First-principles data

r²SCAN on r²SCAN+rVV10 geometries run on bare (0001)-oriented cobalt surface, surface Co atom (bonded to H and 9 Co, and to O of the adsorbate; 0.1 Å above the adsorbate-free surface's top heavy atom) beside the adsorbed product of the step H2O → OH* + H* (H2O dissociates at a bond to H), surface concentration Γ = 1.19 nm⁻² (remark: the product may have lower forms) finished: Q_Bader of Co (ground state) = 0.28 e, final-state Bader charge of Co, including the core-hole charge = 0.12 e, Co local magnetic moment (spin part, ground state) = 1.91 Bohr magnetons, spin moment on the cobalt atom in the core-hole final state = 0.57 Bohr magnetons